1. PrAlO3 in its perovskite form, unstressed R-3c structure, pseudo-cubic axes ordered a ≤ b ≤ c: PBEsol on r2SCAN+rVV10 geometries (remark: not checked against measurements) site-averaged aa component of the Pr Born effective charge tensor 4.30 e, average Born effective charge of Pr along the b axis 4.31 e, mean Pr Born charge Z* parallel to the c axis 4.31 e, site-averaged aa component of the Al Born effective charge tensor 2.92 e, average Born effective charge of Al along the b axis 2.92 e, mean Al Born charge Z* parallel to the c axis 2.92 e